Q: What does HSE06 give for the (10-10) surface plane of C1 N2 Zr6 (P-31m) (9.8 Å slab) (remark: doubtful: it includes the strain energy of another functional's geometry)?
A: The surface energy is 2.0 J/m2.

Q: What does r2SCAN give for the (10-10) surface plane of Fe1 Ga3 Mg2 (P6₃/mmc) (13.5 Å slab) (remark: doubtful)?
A: The spin polarisation near the Fermi level is -30.67 %.

Q: What does r2SCAN give for Hg substituting for Ga in L12 Fe3Ga (Pm-3m) (12.5% Hg)?
A: The density of states within about 0.4 eV of the Fermi level is 0.517 states/eV per atom, the spin polarisation near the Fermi level is -49.10 %, the net spin moment of the cell is 59.34 μB and the largest spin moment on one atom is 2.669 μB.

Q: What does r2SCAN give for As6 Mo1 Nb3 (Cm)?
A: The energy of formation is -0.5 eV/atom.

Task: estimate the DSH result for the point defect As_O in hexagonal delafossite YCuO₂ (substituted fraction x = 1/16).
Answer: net spin moment of the cell 1 μB

Task: estimate the OFR2 result for Al1 Ga4 Rh1 (I4/mcm).
Answer: volume 16 Å³/atom

Task: estimate the PET-MAD-S 1.6 (machine-learned potential) result for the point defect Hf_W in Al1 O4 W1 (C2/m) (substituted fraction x = 1/8).
Answer: substitution energy -3.4 eV

Q: What does PET-OMat-S (machine-learned potential) give for Mg13Mn (C2/m) (remark: not the ground state)?
A: The volume is 22 Å³/atom.

Task: estimate the PBEsol result for a slab cut parallel to the (11-20) plane of Hf1 Ni2 Ti1 (~8 Å thick, indexed on the ordered crystal's axes, outermost Ni replaced by Pd).
Answer: work function 4.2 eV

Q: What does mBEEF give for the point defect Cu_Si in gamma-magnesium orthosilicate (substituted fraction x = 1/8)?
A: The net spin moment of the cell is 3 μB and the largest spin moment on one atom is 1.069 μB.

Task: estimate the PBEsol result for the point defect As_Ge (site 2 of 3) in Ge3 Nb2 Si5 W2 (Pmm2) (substituted fraction x = 1/6).
Answer: substitution energy -0.1 eV

Q: What does r2SCAN0 give for the neutral point defect Hᵢ in I1 O6 Pb1 Sc1 (P312) (27-atom supercell) (remark: doubtful)?
A: The theoretical widest gap near the Fermi level is 2.513 eV.

Q: What does r2SCAN give for Al1 In1 Ni6 (P4/mmm)?
A: The density of states within about 0.4 eV of the Fermi level is 0.690 states/eV per atom, the spin polarisation near the Fermi level is -48.53 % and the largest spin moment on one atom is 0.431 μB.

Task: estimate the HSE06 result for O6 Rh1 Ru1 Sr2 (R-3).
Answer: density of states within about 0.4 eV of the Fermi level 0.002 states/eV per atom and largest spin moment on one atom 1.737 μB

Q: What does r2SCAN give for Ba1 Cu2 Sr3 (C2/m)?
A: The energy of formation is 0.0 eV/atom.

Q: What does LDA give for a neutral Se-on-Te antisite in Mo2Se3Te (Pm) (24-atom cell)?
A: The density of states within about 0.4 eV of the Fermi level is 0.320 states/eV per atom.

Q: What does PBEsol give for Y substituting for Ca (next to 3 Ga, 7 In and 3 Pt) in Ca2Pt2In3Ga (Cm) (1 in 8)?
A: The substitution energy is -0.3 eV.

Task: estimate the r2SCAN result for the (100) surface of Ga3N2P (Imm2) (6.8 Å film).
Answer: theoretical smallest direct gap 2.056 eV

Q: What does PBEsol give for the neutral point defect Tiᵢ in Hf1 O8 Ti3 (Cm) (pure-element reservoirs, 36-atom supercell)?
A: The defect formation energy is -0.5 eV.

Q: What does r2SCAN give for CuTi2O5 (C2/c)?
A: The lattice constant a is 10.35 Å, the lattice constant b is 4.995 Å and the lattice constant c is 6.899 Å.

Task: estimate the r2SCAN result for the neutral point defect Liᵢ in Be2 Hg1 S4 Zn1 (Cm) (32-atom supercell).
Answer: net spin moment of the cell 1 μB and largest spin moment on one atom 0.188 μB

Q: What does r2SCAN give for a two-dimensional (2D) nanosheet of Pt2 S1 Te3?
A: The electron affinity is 4.3 eV.

Q: What does SevenNet-0 (machine-learned potential) give for the (100) surface plane of Rh1 Sn1 Y2 (P2₁/m) (11.6 Å slab)?
A: The surface energy is 0.9 J/m2.

Task: estimate the LDA result for the point defect Pb_Ca in Ca1 In1 N1 Sr1 (Cmcm) (substituted fraction x = 1/8).
Answer: density of states within about 0.4 eV of the Fermi level 0.334 states/eV per atom

Task: estimate the LDA result for InSbSSe2 (P3m1).
Answer: mean electron mass 0.18 m_e

Task: estimate the r2SCAN+rVV10 result for Ni2B (Fm-3m).
Answer: density of states within about 0.2 eV of the Fermi level 0.390 states/eV per atom and mean Fermi velocity 5.411 10⁵ m/s

Q: What does r2SCAN give for the (010) surface of Sc6Ir5Pt (Cmmm) (6.6 Å film)?
A: The theoretical band gap is 0.0 eV.

Q: What does r2SCAN+SOC give for the point defect Cd_Ag in Ag1 Al7 Ca2 (P-4m2) (substituted fraction x = 1/4)?
A: The density of states within about 0.4 eV of the Fermi level is 0.227 states/eV per atom.

Q: What does r2SCAN give for the neutral point defect V_P (next to 4 La and 2 Y) in La1 P2 Y1 (P4/mmm) (32-atom supercell)?
A: The mean outward shift of the defect site's first shell of neighbours is 0.065 Å and the largest shift of a host atom is 0.154 Å.

Q: What does EV93 give for Ag1 Al1 Co1 (I4mm)?
A: The theoretical band gap is 0.0 eV.

Q: What does HSE06 give for the point defect Au_Pt (next to 8 Ag and 4 Pt) in Ag6 Pt5 (Cm) (substituted fraction x = 1/15)?
A: The density of states within about 0.4 eV of the Fermi level is 0.345 states/eV per atom.

Task: estimate the MACE-MPA-0 (machine-learned potential) result for SrCaAu2In2 (C2/m).
Answer: volume 26 Å³/atom